Ho₃Cu₄Sn₄ in C2/m, monoclinic was studied in r²SCAN, where its wavelength of the reflectance dip equals 600 nm and its reflectance at the dip equals 46 %. Tl₂SmErSe₄ in P2/m, monoclinic was studied in r2SCAN+rVV10, where its band center ε_4p − E_VBM of occupied Se states equals -2.69 eV. Within r²SCAN, Mg₄Rh₂GaAl in P-6m2, hexagonal is found to have a plasma frequency ωp of 5.56 eV, a root-mean-square Fermi velocity of 5.88 ×10⁵ m/s, a ρλ of 10.7 ×10⁻¹⁶ Ω m², an ωp,min of 4.12 eV, a highest plasma frequency ωp in any direction of 6.16 eV and a ρλ product along the best axis of 9.25 ×10⁻¹⁶ Ω m². Within r²SCAN, La₄Ni₂N in C2/m, monoclinic is found to have a rigidity modulus of 18.1 GPa, a modulus of elasticity in tension of 48.6 GPa, a Poisson ratio of 0.34, a calculated density of 6.94 g/cm³, a bulk modulus of elasticity of 50.1 GPa and a universal elastic anisotropy (AU) of 0.58. Within r²SCAN, Mg₂Al₃VS₈ in R-3m, rhombohedral is found to have an average on-site plus induced spin moment μs per V of 2 Bohr magnetons. Within r²SCAN, Au₄In₂Ge in P-1, triclinic is found to have an Au 5d projected DOS at the Fermi level (states/eV per Au atom) of 0.092, an In 5s projected DOS at the Fermi level (states/eV per In atom) of 0.13, an In 5p projected DOS at the Fermi level (states/eV per In atom) of 0.37, a Ge 4s projected DOS at the Fermi level (states/eV per Ge atom) of 0.086 and a Ge 4p projected DOS at the Fermi level (states/eV per Ge atom) of 0.45. Ta4Rh5 in I4/mmm was studied in r²SCAN, where its occupation n_5d per Ta atom equals 3.8, its occupied Ta 5d band center relative to the Fermi level equals -3.13 eV, its occupation n_4d per Rh atom equals 8.2 and its occupied Rh 4d band center relative to the Fermi level equals -3.52 eV. Y2Ir2Zn in C2/c was studied in r²SCAN, where its average volume per atom equals 20.2 Å3/atom. Within r2SCAN+rVV10, Cu₂HgI₂Cl₂ in P2, monoclinic is found to have a me* of 0.29 m0. Within r²SCAN, TaV₂W₂ in R-3m, rhombohedral is found to have a ρλ along the worst axis of 7.75 ×10⁻¹⁶ Ω m². Tl3Ce3PaS8 in R-3m was studied in r2SCAN+rVV10 shifted to the HSE06 gap, where its long-wavelength index of refraction equals 2.36, its high-frequency relative permittivity equals 5.57, its refractive index at a wavelength of 589 nm equals 2.41, its long-wavelength birefringence equals 0.071, its birefringence at 589 nm equals 0.046 and its direct-transition absorption onset at α = 1 × 10⁴ cm⁻¹ equals 1.95 eV. Within r²SCAN, Eu2ClF3 in P-4m2 is found to have a heat of formation of -3.63 eV atom⁻¹. Within r²SCAN, the 99Ru Mössbauer spectrum of Sr4Fe3RuO12 in P4/mmm is found to have a chemical isomer shift of Ru relative to ruthenium metal of 0.11 mm/s, a Ru quadrupole coupling constant of 0.24 mm/s, an electric field gradient (EFG) Vzz at ruthenium nuclei of 3.10 ×10²¹ V/m² and a Ru-site field-gradient asymmetry parameter of 0.00. Ag₅Ga₄ in I4/mmm, tetragonal was studied in r²SCAN, where its perceptual lightness L* equals 93, its a* value equals 0.00, its CIELAB yellow-blue coordinate b* equals 0.00 and its chroma in the CIE L*a*b* colour space equals 0.00. Within r²SCAN, ScCo2SiB in I4mm is found to have an electric field gradient (EFG) Vzz at scandium nuclei of -2.28 ×10²¹ V/m², a Sc-site field-gradient asymmetry parameter of 0.00, a size of the Sc NMR quadrupolar coupling CQ of 12.1 MHz, a highest ν_NQR(Sc) of 2.59 MHz, an electric field gradient (EFG) Vzz at cobalt nuclei of -0.44 ×10²¹ V/m² and a Co-site field-gradient asymmetry parameter of 0.58. KCeBr₃ in C2/m, monoclinic was studied in HSE, where its computed min. direct gap equals 1.21 eV. RbCeZnSe3 in Cmcm was studied in r2SCAN+rVV10, where its band center ε_3d − E_VBM of occupied Zn states equals -7.73 eV, its occupation n_4p per Se atom equals 4.9 and its band center ε_4p − E_VBM of occupied Se states equals -2.94 eV. Within r2SCAN+U, Rb₂Fe₂O(AsO₄)₂ in Pnma, orthorhombic is found to have a mean Bader basin volume V_Bader of Rb of 26.8 Å3, a mean Bader basin volume V_Bader of Fe of 7.7 Å3, a mean Bader basin volume V_Bader of As of 7.8 Å3 and a mean Bader basin volume V_Bader of O of 16.0 Å3. Sr2Cu5Si3 in Ibam was studied in r²SCAN, where its volume-specific absorption cross-section σ_abs/V of a small sphere in H₂O (400–700 nm) equals 29 μm²/μm³ and its volume-specific absorption cross-section σ_abs/V of a small sphere in H₂O (700–1350 nm) equals 5.3 μm²/μm³. Within r²SCAN, ScMgZrIn in Pmmm is found to have an electric field gradient (EFG) Vzz at indium nuclei of -7.30 ×10²¹ V/m², an In-site field-gradient asymmetry parameter of 0.68, a size of the In NMR quadrupolar coupling CQ of 136 MHz and a highest ν_NQR(In) of 21.9 MHz. Within r2SCAN+rVV10, La₄IrPtSe₂ in P2/m, monoclinic is found to have an absorptive part ε2 of the interband dielectric function averaged from 800 to 2500 nm of 12. Within r²SCAN, Sr₂PtAgAl₄ in Amm2, orthorhombic is found to have a Sr 4d projected DOS at the Fermi level (states/eV per Sr atom) of 0.51, a Pt 5d projected DOS at the Fermi level (states/eV per Pt atom) of 0.18, an Ag 4d projected DOS at the Fermi level (states/eV per Ag atom) of 0.052 and an Al 3p projected DOS at the Fermi level (states/eV per Al atom) of 0.41. Within r2SCAN shifted to the HSE06 gap with spin–orbit coupling, LiGaPo₂ in I-42d, tetragonal is found to have a computed absorption onset energy minus bandgap of 0.15 eV, a direct-transition absorption onset at α = 10 × 10⁴ cm⁻¹ of 1.62 eV, a direct optical absorption coefficient α at λ = 589 nm of 27 per μm and a theoretical maximum power conversion efficiency of a 0.5 μm thick solar cell from direct absorption of 18.3 %. Sr₃Ag₂Ga₇ in R-3m, rhombohedral was studied in r²SCAN, where its density of states at the Fermi level equals 0.36 per eV per atom.